revPBE run on eta-carbide-type Ti4Ni2O (remark: in its own antiferromagnetic order) finished: magnetic moment per atom = 0.0 μB/atom